Simulation summary

WC run on rock-salt zinc oxide, +1.6% (001) biaxial strain finished: calculated Eg (direct) = 2.082 eV; vs experimental value: unstrained ZnO (P63mc): band gap = 3.4 eV (298 K)
LAK run on Ga2In2Sb3As (#160) (remark: doubtful: the gap is so narrow that the bands may be crossed or inverted) finished: calculated Eg (direct) = 0.117 eV
LDA+U run on WSnO5 (#107) finished: calculated Eg (direct) = 2.184 eV
GW (G₀W₀@PBE) run on tetragonal BaTiO3 (P4mm) finished: calculated Eg (direct) = 3.722 eV; vs experimental value: smallest direct gap = 3.05 eV (298 K, optical absorption)
PBE0@PBE run on silicon carbide (SiC) (#156), under 4.5 GPa pressure finished: calculated Eg (direct) = 4.568 eV; vs experimental value: SiC (3C, F-43m) at ambient pressure: smallest direct gap = 6.0 eV (298 K)
vdW-DF-cx run on AlBN2 (R3) finished: calculated Eg (direct) = 2.079 eV
DFT-PBEsol run on ordered PbS0.25Se0.75 (#123) (remark: doubtful: the gap is so narrow that the bands may be crossed or inverted) finished: calculated Eg (direct) = 0.055 eV
DFT-HSE06 run on LaYbAl2O6 (P-3m1), on the lattice of YYbAl2O6 (remark: 4f levels left out) finished: calculated Eg (direct) = 5.953 eV